Simulation summary

Crystal; System; Functional; Result
TiBr4 + Ga(CH3)3 → Ti(CH3)Br3 + Ga(CH3)2Br ligand-exchange transition state in the gas phase; singlet path, step 2 of 2; ωB97X-D3(BJ); "absolute value of the imaginary frequency 29 cm⁻¹; Hirshfeld fragment charge (first reactant) -0.19 e"
transition state of the gas-phase abstraction Ru(cymene)(chd) + CH3 → Ru(cyclo[CH2CHCHCHCHCH])(cymene) + CH4; "doublet path; chd: 1,3-cyclohexadiene, cymene: p-cymene"; ωB97X-D3(BJ); "absolute value of the imaginary frequency 1554 cm⁻¹; Hirshfeld fragment charge (first reactant) 0.05 e; α minus β electron population on the first reactant's atoms 0.46"
transition state of the gas-phase protolysis Si(CH3)3(N(CH3)2) + PH3 → CH3N(CH3)Si(CH3)2PH2 + CH4; singlet path; ωB97X-D3(BJ); "absolute value of the imaginary frequency 997 cm⁻¹; d(Si–H) of the additional bond between the reactants 1.76 Å; Mayer bond order of the additional Si–H bond between the two reactants 0.22; Hirshfeld fragment charge (first reactant) 0.23 e"
transition state of the gas-phase protolysis Ta((CH3)3CN)(N(CH3)2)3 + (CH3)3CNH2 → Ta((CH3)3CNH)((CH3)3CN)(N(CH3)2)2 + HN(CH3)2; singlet path; ωB97X-D3(BJ); "absolute value of the imaginary frequency 1318 cm⁻¹; Hirshfeld fragment charge (first reactant) -0.01 e"
the transition state of the gas-phase ligand exchange Nb(CH3)3Cl2 + Zn(C2H5)2 → Nb(C2H5)(CH3)3Cl + Zn(C2H5)Cl; singlet path; ωB97X-D3(BJ); "absolute value of the imaginary frequency 57 cm⁻¹; d(Nb–Zn) of the additional bond between the reactants 2.79 Å; Mayer bond order of the additional Nb–Zn bond between the two reactants 0.16; d(Nb–H) of the additional bond between the reactants 2.35 Å; Mayer bond order of the additional Nb–H bond between the two reactants 0.12; d(C–Zn) of the additional bond between the reactants 2.31 Å"
the transition state of the gas-phase protolysis MoCl5 + HBr → MoBrCl4 + HCl; doublet path; ωB97X-D3(BJ); "absolute value of the imaginary frequency 559 cm⁻¹; Hirshfeld fragment charge (first reactant) 0.01 e; α minus β electron population on the first reactant's atoms 0.98"
transition state of the gas-phase oxidative addition Pt(CH3)2(cod) + HF → PtH(CH3)2(cod)F; "singlet path; cod: 1,5-cyclooctadiene"; ωB97X-D3(BJ); "absolute value of the imaginary frequency 1118 cm⁻¹; Hirshfeld fragment charge (first reactant) 0.26 e"
transition state of the gas-phase silylation WH2Cp2 + SiHCl3 → WH(SiCl3)Cp2 + H2; singlet path; ωB97X-D3(BJ); "absolute value of the imaginary frequency 493 cm⁻¹; d(H–Si) of the additional bond between the reactants 1.96 Å; Mayer bond order of the additional H–Si bond between the two reactants 0.22; Hirshfeld fragment charge (first reactant) 0.23 e"
TS of the silylation WO2Cl2(g) + SiHCl3(g) → WO2(SiCl3)Cl(g) + HCl(g); singlet path; ωB97X-D3(BJ); "absolute value of the imaginary frequency 628 cm⁻¹; d(W–H) of the additional bond between the reactants 2.02 Å; Mayer bond order of the additional W–H bond between the two reactants 0.18; Hirshfeld fragment charge (first reactant) -0.08 e"
the transition state of the gas-phase protolysis SiH(CH3)3 + PH3 → CH3Si(CH3)2PH2 + H2; singlet path; ωB97X-D3(BJ); "absolute value of the imaginary frequency 1581 cm⁻¹; d(H–P) of the additional bond between the reactants 2.13 Å; Mayer bond order of the additional H–P bond between the two reactants 0.18; Hirshfeld fragment charge (first reactant) -0.10 e"
first transition state of the HF2⁻ (with NH4⁺) cleavage of the Sn-O bond in Sn(OH)3-OSn(OH)3, a cluster model of SnO2, in water; "3 further explicit waters, etchant at 1 mol/L, its parts already together, a path on which the metal first binds the new group; at this point: Sn-F forms and H transfer"; B3LYP-D4/C-PCM; "absolute value of the imaginary frequency 75 cm⁻¹; length of the forming Sn–F bond 2.550 Å; angle θ between the incipient bond and the bond to the leaving group (LG) 109 degrees"
TiF4 + SnCl4 → TiClF3 + SnCl3F ligand-exchange transition state in the gas phase; singlet path, step 1 of 2; ωB97X-D3(BJ); "absolute value of the imaginary frequency 32 cm⁻¹; Hirshfeld fragment charge (first reactant) -0.09 e"
transition state of the gas-phase ligand exchange NiH(tmeda)Cl + SiH4 → NiH2(tmeda) + SiH3Cl; "singlet path; tmeda: tetramethylethylenediamine"; ωB97X-D3(BJ); "absolute value of the imaginary frequency 222 cm⁻¹; d(Ni–Si) of the additional bond between the reactants 2.72 Å; Mayer bond order of the additional Ni–Si bond between the two reactants 0.27; Hirshfeld fragment charge (first reactant) 0.17 e"
the transition state of the gas-phase protolysis Ti(CH3)Cl3 + HN(CH3)2 → Ti(N(CH3)2)(CH3)Cl2 + HCl; singlet path; ωB97X-D3(BJ); "absolute value of the imaginary frequency 509 cm⁻¹; Hirshfeld fragment charge (first reactant) -0.17 e"
transition state of the gas-phase abstraction Ru(CH2CHCHCH2)(PhEt) + F → Ru(cyclo[C(CHCH3)CHCHCHCHCH])(CH2CHCHCH2) + HF; "doublet path; PhEt: ethylbenzene"; ωB97X-D3(BJ); "absolute value of the imaginary frequency 1285 cm⁻¹; d(Ru–F) of the additional bond between the reactants 2.72 Å; Mayer bond order of the additional Ru–F bond between the two reactants 0.18; Hirshfeld fragment charge (first reactant) 0.35 e; α minus β electron population on the first reactant's atoms 0.93"
transition state of the gas-phase addition Mo((CH3)3CN)2Cl2 + BH3 → MoH(BH2NC(CH3)3)((CH3)3CN)Cl2; singlet path, step 2 of 2; ωB97X-D3(BJ); "absolute value of the imaginary frequency 280 cm⁻¹; d(Mo–B) of the additional bond between the reactants 2.34 Å; Mayer bond order of the additional Mo–B bond between the two reactants 0.36; d(Mo–H) of the additional bond between the reactants 2.27 Å; Mayer bond order of the additional Mo–H bond between the two reactants 0.14; Hirshfeld fragment charge (first reactant) 0.04 e"
Pt(CH2CHCH2)2 + Si2H6 → PtH(CH2CHCH2) + CH2CHCH2SiH2SiH3 ligand-exchange transition state in the gas phase; singlet path, step 1 of 2; ωB97X-D3(BJ); "absolute value of the imaginary frequency 86 cm⁻¹; d(Pt–Si) of the additional bond between the reactants 2.89 Å; Mayer bond order of the additional Pt–Si bond between the two reactants 0.19; Hirshfeld fragment charge (first reactant) 0.08 e"
transition state for the abstraction channel leading to Si(CH2)(CH3)3 + NH3 in the gas-phase reaction of Si(CH3)4 with NH2; doublet path; ωB97X-D3(BJ); "absolute value of the imaginary frequency 1783 cm⁻¹; Hirshfeld fragment charge (first reactant) 0.05 e; α minus β electron population on the first reactant's atoms 0.47"
the transition state in the aqueous oxidation of the Ge-Si bond of GeH2(SiH3)-SiH3 (a cluster model of SiGe) by H2O2 with H3O⁺; "3 further explicit waters, etchant at 1 mol/L, its parts already together, one-step oxidation; at this point: Ge-O forms, Si-O forms, Ge-Si breaks, O-O breaks and 2 H transfers"; B3LYP-D4/C-PCM; absolute value of the imaginary frequency 435 cm⁻¹
transition state of the gas-phase ligand exchange Ni(acac)2 + Al(CH3)3 → Ni(acac)(CH3) + Al(acac)(CH3)2; "triplet path, step 2 of 2; acac: acetylacetonate"; ωB97X-D3(BJ); "absolute value of the imaginary frequency 142 cm⁻¹; d(Ni–Al) of the additional bond between the reactants 2.62 Å; Mayer bond order of the additional Ni–Al bond between the two reactants 0.14; d(O–Al) of the additional bond between the reactants 2.09 Å; Mayer bond order of the additional O–Al bond between the two reactants 0.35; Hirshfeld fragment charge (first reactant) 0.22 e"
transition state of the gas-phase abstraction Cu(Me-amd) + CH3 → Cu(CH3NC(CH3)NCH2) + CH4; "doublet path; Me-amd: N,N'-dimethylacetamidinate"; ωB97X-D3(BJ); "absolute value of the imaginary frequency 1410 cm⁻¹; d(Cu–C) of the additional bond between the reactants 2.03 Å; Mayer bond order of the additional Cu–C bond between the two reactants 0.60; Hirshfeld fragment charge (first reactant) 0.13 e; α minus β electron population on the first reactant's atoms 0.79"
activated complex in the gas-phase protolytic reaction between Ni(CH2CHCH2)2 and HBr that yields Ni(CH2CHCH2)Br and CH3CHCH2; singlet path; ωB97X-D3(BJ); "absolute value of the imaginary frequency 714 cm⁻¹; d(Ni–H) of the additional bond between the reactants 1.68 Å; Mayer bond order of the additional Ni–H bond between the two reactants 0.23; Hirshfeld fragment charge (first reactant) 0.11 e"
the transition state of the gas-phase silylation MoOF4 + SiH2Cl2 → MoO(SiHCl2)F3 + HF; singlet path; ωB97X-V; "absolute value of the imaginary frequency 1268 cm⁻¹; d(Mo–H) of the additional bond between the reactants 1.96 Å; Mayer bond order of the additional Mo–H bond between the two reactants 0.22; Hirshfeld fragment charge (first reactant) -0.08 e"
the transition state of the gas-phase addition WOF4 + H2S → W(OH)(SH)F4; singlet path; ωB97X-D3(BJ); "absolute value of the imaginary frequency 1359 cm⁻¹; Hirshfeld fragment charge (first reactant) -0.08 e"
the transition state in the aqueous cleavage of the Sc-O bond of Sc(OH)F(H2O)-OSc(OH)2(H2O) (a cluster model of Sc2O3) by water; "3 further explicit waters, in pure water, hydrolysis; at this point: Sc-O breaks"; B3LYP-D4/C-PCM; absolute value of the imaginary frequency 65 cm⁻¹
the transition state of the gas-phase protolysis MoF5 + (CH3)2NNH2 → Mo(CH3N(CH3)NH)F4 + HF; doublet path; ωB97X-D3(BJ); "absolute value of the imaginary frequency 572 cm⁻¹; Hirshfeld fragment charge (first reactant) -0.37 e; α minus β electron population on the first reactant's atoms 0.99"
the transition state of the gas-phase protolysis Si(NH2)(OCH3)3 + NH3 → Si(NH2)2(OCH3)2 + CH3OH; singlet path; ωB97X-D3(BJ); "absolute value of the imaginary frequency 1126 cm⁻¹; Hirshfeld fragment charge (first reactant) -0.17 e"
the transition state of the gas-phase ligand exchange TiBr4 + In(CH3)3 → Ti(CH3)Br3 + In(CH3)2Br; singlet path; ωB97X-D3(BJ); "absolute value of the imaginary frequency 79 cm⁻¹; Hirshfeld fragment charge (first reactant) 0.11 e"
activated complex in the gas-phase protolytic reaction between TaH3(CH3O)2 and H2 that yields TaH4(CH3O) and CH3OH; singlet path; ωB97X-D3(BJ); "absolute value of the imaginary frequency 1195 cm⁻¹; d(Ta–H) of the additional bond between the reactants 2.11 Å; Mayer bond order of the additional Ta–H bond between the two reactants 0.20; Hirshfeld fragment charge (first reactant) 0.01 e"
RuH3(O)F + SiH4 → RuH4(O) + SiH3F ligand-exchange transition state in the gas phase; singlet path; ωB97X-D3(BJ); "absolute value of the imaginary frequency 170 cm⁻¹; d(Ru–Si) of the additional bond between the reactants 2.78 Å; Mayer bond order of the additional Ru–Si bond between the two reactants 0.28; Hirshfeld fragment charge (first reactant) 0.02 e"
the transition state of the gas-phase protolysis SiH(N(CH3)2)3 + N2H4 → Si(N(CH3)2)3(NHNH2) + H2; singlet path; ωB97X-D3(BJ); "absolute value of the imaginary frequency 1277 cm⁻¹; d(Si–H) of the additional bond between the reactants 1.99 Å; Mayer bond order of the additional Si–H bond between the two reactants 0.16; Hirshfeld fragment charge (first reactant) -0.12 e"
the transition state of the gas-phase ligand exchange Sn(CH3)4 + Si2H6 → SnH(CH3)3 + CH3SiH2SiH3; singlet path; ωB97X-D3(BJ); "absolute value of the imaginary frequency 404 cm⁻¹; d(Sn–Si) of the additional bond between the reactants 2.86 Å; Mayer bond order of the additional Sn–Si bond between the two reactants 0.27; Hirshfeld fragment charge (first reactant) 0.22 e"